Hf<sub>2</sub>VTe<sub>6</sub> in C2/m was studied in HSE06+D3(BJ), where its formation energy from the elements equals -0.80 eV atom⁻¹.

Within PET-OMAD-S (machine-learned potential), ordered PbS<sub>0.5</sub>Te<sub>0.5</sub> in R3m (R3m-type order, 38% pairs of dissimilar atoms) is found to have a formation energy from the elements of -0.44 eV atom⁻¹.

Within DFT (PBEsol), Cr3Sn in Pm-3n is found to have a formation energy from the elements of 0.22 eV atom⁻¹.

Within r2SCAN meta-GGA, La<sub>2</sub>Mn<sub>2</sub>CSi<sub>2</sub> in C2/m is found to have a formation energy from the elements of -0.48 eV atom⁻¹.

Within r2SCAN-L, HgWF<sub>6</sub> in R-3 (remark: doubtful: it includes the strain energy of another functional's geometry) is found to have a formation energy from the elements of -2.34 eV atom⁻¹.

Within HSE06 hybrid DFT, Ba<sub>2</sub>SnTe<sub>3</sub> in C2/c is found to have a formation energy from the elements of -1.41 eV atom⁻¹.

Cd<sub>5</sub>Al<sub>2</sub> in C2/c was studied in DFT-LDA (remark: doubtful: it includes the strain energy of another functional's geometry), where its formation energy from the elements equals 0.13 eV atom⁻¹.

NpP in P-6m2 was studied in r2SCAN meta-GGA, where its formation energy from the elements equals -1.06 eV atom⁻¹.

Mn<sub>2</sub>V<sub>3</sub>Pt<sub>2</sub>Ni<sub>3</sub> in P4/mmm was studied in AM05 (remark: doubtful: it includes the strain energy of another functional's geometry), where its formation energy from the elements equals -0.19 eV atom⁻¹.

Cs<sub>2</sub>RbNbOF<sub>5</sub> in I4mm was studied in DFT-LDA, where its formation energy from the elements equals -3.16 eV atom⁻¹.

ordered Hf<sub>0.75</sub>Zr<sub>0.25</sub>O<sub>2</sub> in P-4m2 was studied in DFT (PBEsol), where its formation energy from the elements equals -3.52 eV atom⁻¹.

Li<sub>3</sub>N in Pm-3m was studied in DFT (PBEsol), where its formation energy from the elements equals -0.41 eV atom⁻¹. Measurements on Li3N (P6/mmm) find a formation enthalpy of -164.6 kJ/mol (298 K).